Formula & System & Functional & Remark & Adsorption energy before reaction (negative if bound) [eV] \\
\hline
hydroxylated α-cristobalite SiO$_{2}$(101) with 4.9 single silanols per nm² & reaction O-W(NtBu)2(NMe2)* + OH → O-W(NtBu)2(OH)* + NMe2 (ligand's substitution by a radical; following O-H* + W(NtBu)2(NMe2)2 → O-W(NtBu)2(NMe2)* + HNMe2; the grafted W is bonded to one O of the surface), 1.63 nm² surface cell & r²SCAN+rVV10 & not checked against measurements; the surface has already gained unpaired spins & -2.00 \\